Relaxed structures from a DFT study of Si on B's site at the B core of the 30° Shockley partial in BAs (F-43m)

They can include metastable forms and reference structures, such as a clean host or a free molecule. Learned potentials proposed many of the starting structures, and made any amorphous part.

The defect in the dipole's cell (As288B287Si, net moment 1 μB), relaxed in r2SCAN:
576
Lattice="18.0959 -16.6167 0.8433 17.1672 16.6167 -0.6945 0 0 13.5337" pbc="T T T"
As 10.555 7.944 -0.267
B 12.53 8.629 -0.168
B 24.257 8.647 -0.211
B 14.577 3.103 -0.058
As 14.527 5.175 -0.114
As 20.396 5.181 -0.093
B 16.482 5.865 -0.092
B 22.334 5.881 -0.138
As 16.466 7.937 -0.104
As 22.318 7.943 -0.146
B 18.42 8.626 -0.099
As 12.549 10.711 -0.147
As 18.428 10.697 -0.076
B 14.525 11.395 -0.084
B 20.38 11.386 -0.095
As 18.506 2.414 -0.021
B 20.44 3.113 -0.048
As 14.576 13.47 -0.017
As 20.409 13.458 -0.04
B 16.549 14.167 0.009
As 10.888 -0.381 0.143
As 16.663 -0.352 0.086
B 12.792 0.329 0.079
B 18.59 0.342 0.065
B 22.644 -2.413 0.219
B 10.935 -2.465 0.252
As 24.708 -5.862 0.378
B 9.052 -5.289 0.403
As 9.044 -3.263 0.395
As 26.688 -3.029 0.416
As 7.091 -5.926 0.501
B 26.684 -5.141 0.471
B 5.184 -2.468 0.611
As 5.245 -0.368 0.75
B 28.732 -2.433 0.759
B 3.352 0.348 0.825
As 34.774 -0.355 0.974
B 32.859 0.355 1.019
As 3.551 2.431 1.006
As 29.018 -0.379 1.071
B 5.558 3.105 1.084
As 5.597 5.184 1.157
B 29.152 3.223 1.28
As 29.158 5.265 1.317
B 7.583 5.85 1.318
As 27.192 2.689 1.438
B 25.248 5.921 1.445
B 9.567 8.655 1.391
As 9.645 2.359 1.496
As 11.565 5.165 1.494
As 23.318 5.2 1.542
As 13.518 7.94 1.54
As 25.239 7.969 1.452
As 21.429 2.423 1.646
B 11.606 3.086 1.563
B 23.354 3.132 1.582
As 17.469 5.175 1.61
B 13.529 5.862 1.558
B 19.415 5.867 1.599
As 19.396 7.934 1.588
B 15.483 8.628 1.583
B 21.342 8.625 1.558
As 15.497 10.703 1.609
As 21.344 10.687 1.578
B 17.459 11.393 1.626
As 25.213 -0.387 1.719
B 21.522 0.352 1.728
As 15.575 2.411 1.66
B 17.518 3.105 1.659
As 17.502 13.467 1.688
B 19.459 14.164 1.678
B 17.754 -13.473 1.845
As 8.078 -0.561 1.845
As 13.753 -0.36 1.798
As 19.592 -0.349 1.761
B 9.89 0.31 1.811
B 15.68 0.34 1.766
As 15.797 -14.171 1.852
As 17.8 -11.402 1.906
B 19.762 -10.715 1.924
As 19.777 -8.642 1.949
B 15.872 -7.939 1.944
As 15.852 -5.873 1.933
B 17.798 -5.184 1.922
As 11.911 -3.139 1.945
As 17.75 -3.114 1.872
B 13.838 -2.432 1.883
B 19.693 -2.421 1.869
B 13.93 -10.681 1.955
As 13.927 -8.624 1.975
B 21.741 -7.959 1.992
As 21.728 -5.885 1.973
B 11.947 -5.207 1.988
B 23.688 -5.199 2.036
As 23.639 -3.13 1.966
B 25.59 -2.417 2.019
As 25.695 -8.667 2.139
B 10.026 -7.978 2.075
As 10.017 -5.93 2.082
B 8.068 -2.564 2.094
As 27.678 -5.862 2.209
B 6.119 -5.247 2.218
Si 27.2 0.53 2.199
As 6.13 -3.194 2.257
B 29.667 -5.209 2.381
B 6.337 0.315 2.443
As 29.716 -3.134 2.458
B 31.715 -2.445 2.53
As 2.386 -0.359 2.5
B 0.469 0.35 2.549
As 31.919 -0.356 2.708
B 30.039 0.351 2.793
As 6.556 2.382 2.773
As 30.083 2.463 2.925
B 28.173 5.929 3.037
B 8.578 3.026 3.091
As 8.579 5.134 3.056
As 26.203 5.311 3.143
As 10.555 7.946 3.118
B 26.203 3.303 3.159
B 10.555 5.849 3.15
B 22.341 5.877 3.246
As 22.321 7.94 3.237
B 12.53 8.631 3.218
B 24.265 8.634 3.174
As 12.547 10.714 3.243
As 12.622 2.397 3.303
As 24.32 2.459 3.278
B 14.573 3.101 3.327
B 20.447 3.11 3.336
As 14.525 5.173 3.27
As 20.401 5.179 3.29
B 16.481 5.864 3.292
As 16.465 7.936 3.279
B 18.42 8.627 3.283
As 18.43 10.698 3.306
B 14.523 11.396 3.304
B 20.383 11.389 3.288
As 20.418 13.462 3.341
B 18.609 0.343 3.447
B 24.334 0.364 3.417
As 18.512 2.414 3.362
As 14.571 13.472 3.377
B 16.544 14.167 3.399
As 18.707 -14.177 3.524
B 20.683 -13.479 3.549
As 10.827 -0.385 3.541
As 16.678 -0.352 3.466
As 22.45 -0.342 3.471
B 12.755 0.327 3.475
B 14.855 -13.461 3.573
As 14.885 -11.391 3.628
As 20.736 -11.407 3.616
B 16.835 -10.706 3.609
As 16.844 -8.635 3.632
B 18.798 -7.948 3.637
As 18.781 -5.877 3.624
B 14.87 -5.188 3.625
B 20.736 -5.19 3.646
As 14.825 -3.12 3.578
As 20.686 -3.118 3.59
B 10.925 -2.456 3.638
B 16.761 -2.423 3.551
B 22.633 -2.415 3.614
B 22.713 -10.728 3.679
As 11.006 -8.643 3.746
As 22.732 -8.646 3.7
B 12.948 -7.945 3.679
As 12.931 -5.884 3.669
B 24.707 -7.96 3.797
As 24.708 -5.864 3.764
B 9.038 -5.247 3.79
As 9.018 -3.19 3.786
As 26.694 -3.04 3.807
As 7.092 -5.927 3.884
B 26.686 -5.147 3.853
B 5.201 -2.469 3.992
B 28.736 -2.402 4.14
As 5.316 -0.38 4.114
B 3.396 0.342 4.189
B 27.218 0.553 4.243
As 34.759 -0.355 4.383
B 32.841 0.354 4.438
As 3.56 2.427 4.384
As 29.014 -0.332 4.46
B 5.561 3.102 4.458
As 5.6 5.183 4.537
B 29.139 3.195 4.652
As 29.148 5.243 4.698
B 7.585 5.849 4.701
As 27.211 2.542 4.754
B 9.566 8.657 4.775
As 9.626 2.352 4.88
B 11.596 3.079 4.947
As 11.56 5.161 4.879
As 23.316 5.201 4.935
B 13.527 5.859 4.941
B 25.244 5.929 4.864
As 13.518 7.937 4.923
As 25.237 7.974 4.858
B 21.341 8.623 4.941
As 15.577 2.411 5.041
As 21.425 2.423 5.039
B 17.519 3.105 5.04
B 23.351 3.132 4.978
As 17.47 5.175 4.992
B 19.416 5.866 4.981
As 19.396 7.934 4.97
B 15.484 8.625 4.966
As 15.5 10.7 4.991
As 21.341 10.685 4.961
B 17.462 11.391 5.008
As 25.488 -0.297 5.052
B 15.687 0.34 5.141
B 21.498 0.35 5.146
As 17.507 13.465 5.069
B 19.465 14.163 5.058
As 15.791 -14.171 5.246
B 17.751 -13.472 5.234
As 13.764 -0.36 5.168
As 19.579 -0.35 5.167
B 9.806 0.3 5.214
As 17.8 -11.4 5.292
B 13.922 -10.692 5.338
B 19.763 -10.711 5.309
As 19.78 -8.637 5.333
B 15.868 -7.943 5.329
As 15.85 -5.876 5.318
B 17.795 -5.186 5.307
As 11.914 -3.139 5.323
As 17.747 -3.116 5.258
As 23.672 -3.089 5.348
B 13.841 -2.432 5.262
B 19.689 -2.423 5.258
As 13.923 -8.631 5.359
B 21.746 -7.95 5.376
As 21.738 -5.871 5.358
B 11.948 -5.207 5.368
B 23.705 -5.173 5.418
B 25.639 -2.358 5.398
As 25.696 -8.668 5.523
B 10.026 -7.977 5.455
As 10.019 -5.931 5.453
B 8.05 -2.559 5.526
As 27.675 -5.859 5.597
B 6.115 -5.251 5.602
As 6.121 -3.201 5.648
B 29.66 -5.195 5.767
As 8.052 -0.556 5.808
B 6.248 0.329 5.847
As 29.698 -3.111 5.851
B 31.697 -2.436 5.92
As 2.41 -0.359 5.869
B 0.497 0.35 5.921
As 31.829 -0.345 6.119
B 29.892 0.384 6.22
As 6.536 2.389 6.162
As 30.043 2.467 6.322
As 8.576 5.133 6.441
B 28.175 5.913 6.42
B 8.572 3.027 6.477
B 26.257 3.138 6.53
As 26.237 5.217 6.516
B 10.554 5.848 6.534
As 10.555 7.945 6.5
B 22.333 5.88 6.631
As 22.318 7.943 6.621
B 12.53 8.63 6.598
B 24.256 8.649 6.558
As 12.549 10.714 6.62
As 12.627 2.399 6.683
As 18.506 2.414 6.747
As 24.341 2.446 6.66
B 14.576 3.103 6.709
B 20.44 3.113 6.721
As 14.527 5.174 6.652
As 20.396 5.181 6.675
B 16.482 5.865 6.675
As 16.466 7.936 6.662
B 18.42 8.626 6.667
As 18.429 10.697 6.69
B 14.525 11.395 6.682
B 20.38 11.386 6.672
As 20.41 13.458 6.727
As 22.544 -0.339 6.827
B 12.791 0.329 6.845
B 18.588 0.342 6.835
B 24.491 0.384 6.761
As 14.576 13.469 6.751
B 16.55 14.167 6.775
As 18.716 -14.176 6.905
B 20.69 -13.48 6.929
B 16.755 -2.424 6.936
As 10.888 -0.381 6.909
As 16.662 -0.353 6.854
B 14.834 -13.467 6.962
As 14.877 -11.395 7.014
As 20.739 -11.407 6.998
B 16.831 -10.707 6.993
As 16.843 -8.636 7.016
B 18.798 -7.947 7.02
As 18.785 -5.874 7.007
B 14.866 -5.189 7.009
B 20.741 -5.184 7.029
As 14.82 -3.12 6.962
As 20.696 -3.111 6.971
B 10.934 -2.465 7.018
B 22.649 -2.409 6.994
B 22.716 -10.729 7.061
As 11.001 -8.649 7.129
As 22.735 -8.645 7.083
B 12.943 -7.95 7.063
As 12.926 -5.886 7.053
As 24.71 -5.858 7.148
B 24.708 -7.956 7.18
B 9.052 -5.288 7.17
B 26.682 -5.136 7.24
As 9.044 -3.262 7.162
As 26.688 -3.024 7.195
As 7.09 -5.925 7.268
B 5.184 -2.468 7.377
B 28.709 -2.377 7.541
As 5.247 -0.368 7.515
B 3.354 0.349 7.591
As 34.779 -0.356 7.742
B 32.869 0.354 7.79
As 3.552 2.432 7.773
As 28.859 -0.296 7.923
B 5.558 3.106 7.85
As 5.598 5.185 7.924
B 29.116 3.189 8.062
As 29.141 5.238 8.09
B 7.583 5.851 8.085
B 25.246 5.924 8.214
As 25.238 7.971 8.219
B 9.567 8.656 8.157
As 9.645 2.359 8.262
As 27.182 2.529 8.257
B 11.606 3.086 8.329
As 11.565 5.165 8.261
As 23.318 5.2 8.309
B 13.529 5.862 8.324
As 13.519 7.939 8.306
B 15.484 8.627 8.349
B 21.341 8.625 8.325
As 21.343 10.688 8.344
As 15.574 2.411 8.426
As 21.429 2.424 8.414
B 17.517 3.105 8.425
B 23.353 3.134 8.353
As 17.468 5.175 8.376
B 19.414 5.868 8.366
As 19.396 7.935 8.355
As 15.498 10.702 8.374
B 17.46 11.392 8.393
B 19.46 14.163 8.445
As 19.593 -0.349 8.529
As 25.395 -0.295 8.526
B 15.678 0.34 8.533
B 21.523 0.351 8.499
As 17.504 13.466 8.454
As 15.799 -14.171 8.621
B 17.756 -13.472 8.612
As 17.749 -3.115 8.639
B 13.837 -2.432 8.649
B 19.693 -2.421 8.637
As 8.078 -0.56 8.611
As 13.751 -0.36 8.564
B 9.89 0.31 8.578
As 17.802 -11.401 8.673
B 13.917 -10.695 8.724
B 19.764 -10.712 8.691
As 13.921 -8.633 8.742
As 19.781 -8.638 8.716
B 15.868 -7.943 8.712
As 15.85 -5.876 8.7
As 21.737 -5.873 8.741
B 17.797 -5.185 8.689
As 11.911 -3.139 8.712
As 23.664 -3.095 8.734
B 10.025 -7.977 8.842
B 21.745 -7.951 8.759
As 10.017 -5.929 8.848
B 11.946 -5.207 8.754
B 23.699 -5.175 8.803
B 25.617 -2.359 8.791
As 25.696 -8.666 8.905
B 8.068 -2.563 8.86
B 27.166 0.574 8.94
As 27.679 -5.86 8.975
B 6.118 -5.245 8.984
As 6.13 -3.193 9.024
B 29.666 -5.199 9.142
As 29.71 -3.118 9.215
B 6.337 0.315 9.21
B 31.714 -2.442 9.293
As 2.39 -0.359 9.266
B 0.476 0.35 9.313
As 31.911 -0.356 9.46
B 30.034 0.35 9.537
As 6.556 2.382 9.54
As 30.086 2.455 9.69
As 8.579 5.134 9.822
B 28.169 5.929 9.801
B 8.578 3.026 9.858
B 26.205 3.295 9.903
As 26.206 5.3 9.898
B 10.555 5.849 9.917
As 10.555 7.946 9.883
B 24.263 8.639 9.938
As 24.323 2.462 10.045
As 14.525 5.173 10.036
B 22.338 5.88 10.011
As 16.465 7.936 10.046
As 22.32 7.942 10.003
B 12.53 8.63 9.982
As 12.548 10.713 10.002
As 12.621 2.398 10.07
As 18.51 2.414 10.128
B 14.573 3.101 10.094
B 20.444 3.112 10.101
As 20.399 5.181 10.056
B 16.481 5.865 10.059
B 18.42 8.627 10.051
As 18.43 10.698 10.073
B 14.523 11.395 10.068
B 20.383 11.389 10.055
As 14.573 13.471 10.137
As 20.418 13.462 10.108
As 16.674 -0.351 10.231
As 22.47 -0.337 10.224
B 12.754 0.328 10.242
B 18.604 0.343 10.21
B 24.355 0.371 10.157
B 16.545 14.167 10.163
As 18.71 -14.176 10.29
B 14.854 -13.461 10.339
B 20.685 -13.478 10.316
As 14.824 -3.12 10.344
B 16.759 -2.423 10.317
As 10.826 -0.385 10.308
As 14.884 -11.393 10.394
As 20.737 -11.406 10.383
B 16.835 -10.705 10.375
B 22.714 -10.727 10.446
As 16.844 -8.635 10.398
B 12.946 -7.946 10.445
B 18.798 -7.947 10.403
As 12.93 -5.885 10.436
As 18.783 -5.875 10.39
B 14.869 -5.188 10.391
B 20.738 -5.186 10.412
As 20.691 -3.115 10.355
B 10.925 -2.456 10.405
B 22.637 -2.407 10.377
As 11.005 -8.644 10.51
As 22.734 -8.643 10.467
As 24.712 -5.859 10.529
B 24.708 -7.956 10.563
As 7.091 -5.924 10.65
B 9.038 -5.245 10.557
B 26.689 -5.142 10.619
As 9.018 -3.189 10.553
As 26.702 -3.036 10.565
B 5.202 -2.469 10.759
B 27.231 0.57 10.768
B 28.738 -2.397 10.9
As 5.317 -0.38 10.882
B 3.397 0.341 10.957
As 34.764 -0.356 11.142
As 28.992 -0.321 11.168
B 32.849 0.354 11.184
As 3.56 2.427 11.151
B 5.561 3.102 11.225
As 5.6 5.183 11.303
B 29.137 3.201 11.405
As 27.216 2.524 11.474
As 29.149 5.245 11.459
B 7.585 5.849 11.467
B 9.566 8.655 11.541
As 9.626 2.352 11.647
As 11.56 5.161 11.646
B 25.241 5.936 11.612
As 25.236 7.978 11.617
B 11.596 3.079 11.714
B 23.346 3.137 11.735
As 23.314 5.204 11.698
B 13.527 5.859 11.708
B 19.415 5.867 11.748
As 13.518 7.937 11.689
As 19.396 7.934 11.737
B 15.483 8.626 11.733
B 21.341 8.624 11.708
As 21.341 10.686 11.729
As 25.519 -0.283 11.774
As 15.577 2.411 11.808
As 21.422 2.425 11.802
B 17.519 3.105 11.807
As 17.469 5.175 11.759
As 15.499 10.7 11.757
B 17.462 11.392 11.776
As 17.507 13.465 11.835
B 19.464 14.163 11.826
As 13.764 -0.36 11.935
As 19.575 -0.35 11.924
B 15.687 0.34 11.907
B 21.491 0.352 11.891
As 15.796 -14.171 12.007
B 17.754 -13.472 11.999
As 17.746 -3.115 12.023
B 13.841 -2.432 12.029
B 19.688 -2.422 12.021
B 9.806 0.3 11.981
As 17.801 -11.4 12.057
B 13.922 -10.69 12.102
B 19.764 -10.711 12.075
As 13.923 -8.629 12.124
As 19.781 -8.636 12.099
B 15.869 -7.941 12.095
B 21.747 -7.95 12.142
As 15.85 -5.875 12.083
As 21.74 -5.87 12.123
B 11.948 -5.206 12.134
B 17.795 -5.185 12.072
As 11.914 -3.139 12.089
As 23.676 -3.085 12.109
B 25.641 -2.348 12.149
B 10.025 -7.975 12.218
As 10.019 -5.93 12.219
B 23.706 -5.17 12.183
As 25.696 -8.668 12.288
B 8.05 -2.559 12.293
As 27.676 -5.861 12.359
B 6.115 -5.251 12.369
As 6.121 -3.201 12.416
B 29.663 -5.205 12.526
As 29.708 -3.128 12.596
As 8.051 -0.556 12.577
As 2.409 -0.359 12.636
B 6.248 0.329 12.615
B 31.7 -2.44 12.68
B 0.494 0.35 12.686
As 31.844 -0.345 12.856
B 29.916 0.393 12.907
As 6.536 2.389 12.929
As 30.048 2.475 13.069
B 8.572 3.027 13.244
B 26.245 3.16 13.235
As 8.575 5.133 13.208
B 28.178 5.919 13.178
As 26.232 5.235 13.26
B 10.553 5.848 13.301
As 24.337 2.45 13.416
B 24.46 0.387 13.464
As 12.627 2.399 13.45
As 22.518 -0.339 13.568
As 18.716 -14.177 13.671
B 14.838 -13.464 13.723
B 20.69 -13.48 13.695
As 14.821 -3.12 13.729
As 20.692 -3.113 13.734
B 16.756 -2.423 13.702
As 14.88 -11.392 13.776
As 20.739 -11.408 13.764
B 16.833 -10.706 13.758
B 22.715 -10.73 13.828
As 16.844 -8.635 13.782
As 22.734 -8.646 13.849
B 12.945 -7.947 13.828
B 18.798 -7.947 13.786
As 12.927 -5.885 13.819
As 18.784 -5.875 13.772
B 14.867 -5.188 13.775
B 20.739 -5.187 13.794
As 11.001 -8.644 13.892
B 24.708 -7.959 13.945
